{"formula": "LiNb3V8In4", "sg": "Pm-3m", "xc": "r2SCAN", "net magnetic moment μ [μB/atom]": 0.0}
{"formula": "Sr2Bi3RuO12", "sg": "C2", "xc": "r2SCAN", "net magnetic moment μ [μB/atom]": 0.0}
{"formula": "ZrB3", "sg": "P63/mmc", "xc": "r2SCAN", "net magnetic moment μ [μB/atom]": 0.0}
{"formula": "Y2BiNiO6", "sg": "Fmmm", "xc": "r²SCAN+U+rVV10", "net magnetic moment μ [μB/atom]": 0.0}
{"formula": "Nb5MoSb2", "sg": "P-4m2", "xc": "r2SCAN", "net magnetic moment μ [μB/atom]": 0.0}
{"formula": "V2AlAs3", "sg": "P63mc", "xc": "r²SCAN+rVV10", "net magnetic moment μ [μB/atom]": 0.0}
{"formula": "Ca5VP4", "sg": "C2/m", "xc": "r2SCAN", "net magnetic moment μ [μB/atom]": 0.0}
{"formula": "Ga3N2", "sg": "Pm", "xc": "r2SCAN", "net magnetic moment μ [μB/atom]": 0.0}